DFT results

formula & symmetry & case & theory & remark & lattice thermal conductivity at 300 K (perpendicular to c) [W/(m K)] & lattice thermal conductivity at 300 K (along c) [W/(m K)] \\
\hline
4H-SiC & P63mc & Li-on-C substitution (LiC), 4H, C k site, +1 charge state, off-center Li, resembling a vacancy–interstitial pair, free-carrier scattering neglected, defect concentration 1×10²⁰ cm⁻³ & r2SCAN + T-matrix and Boltzmann transport & this method missed its lab check on dopants that give free carriers; the defect's scattering is probably a little low & 145 & 132 \\